| Formula | Symmetry | experiment | Functional | Formation enthalpy [eV/atom] |
|---|---|---|---|---|
| pyrochlore Pb2Ta2O7 | Fd-3m | - | r2SCANh | -2.5 |
| BeGa₄S₇ | Imm2, #44 | - | r2SCAN meta-GGA | -0.9 |
| HgMo₃Te₂Se₄ | P6̄m2, #187 | - | r2SCAN+rVV10 | -0.5 |
| Sc₃Ga₅ | Pnma, #62 | - | r2SCAN meta-GGA | -0.7 |
| CuSiO3 | Pnma | - | r2SCAN+U | -2.1 |
| Cu₂CdSiTeSe₃ | Cm, #8 | - | r2SCAN meta-GGA | -0.4 |
| CuGe | P63/mmc | - | r2SCAN meta-GGA | 0.1 |
| CaO₂ | Cmce, #64 | CaO2 (I4/mmm): formation enthalpy = -157.5 kcal/mol | r2SCAN meta-GGA | -2.1 |
| LiInF2 | I4/mcm | - | r2SCAN+rVV10 | -2.5 |
| Zr3TeSe2 | P-62m | - | r2SCAN meta-GGA | -1.4 |
| Li3Mg2CdBi3 | Imm2 | - | r2SCAN+rVV10 | -0.5 |
| ZnThN₂ | P4/mmm, #123 | - | HSE06 hybrid DFT | -0.8 |
| Mg₂HgTe₃ | Cc, #9 | - | r2SCAN+rVV10 | -0.7 |
| KTlSe | Pbcm, #57 | - | r2SCAN+rVV10 | -0.9 |
| Na₄Li₂GeSbS₂ | Pm, #6 | - | vdW-DF3-opt2 | -0.8 |
| CsTaW₂N₆ | I4₁/amd, #141 | - | r2SCAN meta-GGA | -0.7 |